First-principles data

CH2CO adsorbed on Mo(321) by rev-vdW-DF2 => shortest C–Mo bond length between adsorbate and surface 2.11 Å, shortest H–Mo bond length between adsorbate and surface 2.13 Å, shortest O–Mo bond length between adsorbate and surface 1.99 Å, d_max(C-H) within the adsorbate 1.14 Å, C-C bond length of the adsorbed species 1.48 Å, C-O bond length of the adsorbed species 1.36 Å